Simulation summary

With r²SCAN, we obtain for a (010)-oriented surface of Ru-Pt-Ag compound Ru₃Pt₂Ag (Cm, No. 8) (6.8 Å film) an electronic DOS in a window of about ±0.2 eV centered on the Fermi energy of 1.339 states/eV per atom.
With r²SCAN+SOC, we obtain for a sheet of Sc2PTe2 (R-3m) (3 layers) an electronic DOS in a window of about ±0.2 eV centered on the Fermi energy of 0.464 states/eV per atom.
With HSE06, we obtain for a (010)-oriented surface of Hf-Zr-In compound Hf₂ZrIn₃ (Cmmm, No. 65) (6.6 Å film) an electronic DOS in a window of about ±0.2 eV centered on the Fermi energy of 0.827 states/eV per atom.
Calculations on a (112̄0)-oriented surface of Ti-W-Ru compound Ti₃WRu₄ (R3̄m, No. 166) (10.8 Å film) with WC yield an electronic DOS in a window of about ±0.2 eV centered on the Fermi energy of 0.642 states/eV per atom.
Calculations on a (112̄0)-oriented surface of Co-Cu compound Co₄Cu₃ (R3̄m, No. 166) (3.7 Å film) with r²SCAN yield an electronic DOS in a window of about ±0.2 eV centered on the Fermi energy of 0.607 states/eV per atom, a spin polarization around the Fermi energy of -42.77 % and a largest local spin magnetic moment μ_spin of 2.088 μB.
Calculations on the tantalum chromium gallium carbide TaCrGaC (P3̄m1, No. 164) with r²SCAN yield an electronic DOS in a window of about ±0.2 eV centered on the Fermi energy of 0.537 states/eV per atom.
Calculations on a (112̄0)-oriented surface of Zr-Ag-Al compound ZrAgAl (P6₃/mmc, No. 194) (4.5 Å film) with HSE06 yield an electronic DOS in a window of about ±0.2 eV centered on the Fermi energy of 0.686 states/eV per atom.
Calculations on the Pt-Ni-Ga compound Pt₄Ni₃Ga (I4/mmm, No. 139) with r²SCAN yield an electronic DOS in a window of about ±0.2 eV centered on the Fermi energy of 0.823 states/eV per atom, a spin polarization around the Fermi energy of -60.58 % and a largest local spin magnetic moment μ_spin of 0.971 μB.
With BEEF-vdW, we obtain for the (10-10) surface of Mg3PtGa3Ge2 (P-62m) (5.8 Å film) an electronic DOS in a window of about ±0.2 eV centered on the Fermi energy of 0.362 states/eV per atom.
Calculations on the W-Mo-Cr compound WMoCr (P4/nmm, No. 129) with mBEEF yield an electronic DOS in a window of about ±0.2 eV centered on the Fermi energy of 0.553 states/eV per atom.
Calculations on a (101)-oriented surface of Zr-Cr-Al compound ZrCr₂Al₄ (I4/mmm, No. 139) (11.8 Å film) with GGA-PBEsol yield an electronic DOS in a window of about ±0.2 eV centered on the Fermi energy of 0.697 states/eV per atom.
With r²SCAN, we obtain for the Mn-Ru-Co-Ga compound MnRuCoGa (F4̄3m, No. 216) an electronic DOS in a window of about ±0.2 eV centered on the Fermi energy of 1.005 states/eV per atom, an average band velocity magnitude at E_F of 1.456 10⁵ m/s, a spin polarization around the Fermi energy of 77.05 % and a largest local spin magnetic moment μ_spin of 3.033 μB.
Calculations on D1a Ni₄W with LDA yield an electronic DOS in a window of about ±0.2 eV centered on the Fermi energy of 0.927 states/eV per atom.
Calculations on a two-dimensional structure of Nb₂CSe₂ (P3̄m1, No. 164) (1 layer) with LDA yield an electronic DOS in a window of about ±0.2 eV centered on the Fermi energy of 0.194 states/eV per atom.
Calculations on YHf2Rh3 (P4/mmm) with vdW-DF3-opt1 yield an electronic DOS in a window of about ±0.2 eV centered on the Fermi energy of 0.798 states/eV per atom.
Calculations on the barium palladium germanide BaPd₂Ge (R3̄m, No. 166) with r²SCAN+rVV10 yield an electronic DOS in a window of about ±0.2 eV centered on the Fermi energy of 0.573 states/eV per atom and an average band velocity magnitude at E_F of 5.887 10⁵ m/s.